Computed values

DFT-r2SCAN run on SnC4Si (space group P1) (remark: doubtful: the cells may differ in a second way, such as a distortion that only some of them made, so their differences needn't come from the stated change) finished: density = 4.790 g/cm³, mean distance to the nearest neighbour = 1.647 Å, mean distance from C to its 4 nearest neighbours = 1.868 Å
DFT-r2SCAN run on YInCO (space group P6_3mc) finished: density = 6.136 g/cm³, mean distance to the nearest neighbour = 2.224 Å, lattice constant a = 3.603 Å, lattice constant c = 11.15 Å, mean distance from the In site to its first shell of neighbours = 2.159 Å
DFT-r2SCAN run on Sr2Pd2Au2Si3Ge (space group C2) finished: density = 8.004 g/cm³, mean distance to the nearest neighbour = 2.649 Å, lattice constant a = 6.219 Å, lattice constant b = 10.03 Å, lattice constant c = 6.245 Å, β of the conventional cell = 90.05 °
DFT-r2SCAN run on FrScSe2 (space group R-3m) finished: density = 5.871 g/cm³, mean distance to the nearest neighbour = 2.975 Å, lattice constant a = 4.064 Å, lattice constant c = 25.26 Å, mean distance from the Sc site to its 6 nearest neighbours = 2.760 Å